Computed values

Ag2Al3Ni (space group P-6m2), neutral Al self-interstitial (Al(i)), 24-atom supercell / r²SCAN / max. displacement of host atoms: 1.671 Å
Ti2RuZn (space group P4/mmm), neutral H interstitial, 32-atom cell / r²SCAN / max. displacement of host atoms: 0.252 Å
AlCNNb (space group P3m1), neutral Nb self-interstitial (Nb(i)), 36-atom supercell / r²SCAN / max. displacement of host atoms: 1.931 Å
IrPt2Zr (space group P4/mmm), neutral N interstitial (N(i)), 32-atom supercell / r²SCAN / max. displacement of host atoms: 0.148 Å
In3N2P (space group P1), neutral In self-interstitial (In(i)), 24-atom supercell / r²SCAN / max. displacement of host atoms: 0.264 Å
Ta5W (space group Cmmm), neutral Ta-site vacancy (V(Ta)) (next to 12 Ta and 2 W), 24-atom supercell / r²SCAN / max. displacement of host atoms: 0.185 Å
C4O4Pb (space group I41/amd), neutral C-site vacancy (V(C)) (2-fold site), 36-atom supercell / HSE / max. displacement of host atoms: 0.906 Å
RaAlO6I (space group P312), neutral Al interstitial, 27-atom cell / r²SCAN (remark: doubtful: the cell's symmetry or starting geometry may have kept it from a lower structure) / max. displacement of host atoms: 0.483 Å
Ge2Si4Sn (space group Imm2), neutral Sn-site vacancy (V(Sn)) (next to 4 Si), 28-atom supercell / r²SCAN / max. displacement of host atoms: 2.744 Å
HgSe (space group Pnma), neutral Hg self-interstitial (Hg(i)), 32-atom supercell / r2SCAN+D3(BJ) / max. displacement of host atoms: 1.524 Å
CGe6Si5Sn2 (space group P1), neutral Cu interstitial (Cu(i)), 28-atom supercell / r²SCAN / max. displacement of host atoms: 1.262 Å
Rh2ZnIn5 (space group P42/m), neutral C interstitial, 32-atom cell / r²SCAN / max. displacement of host atoms: 0.658 Å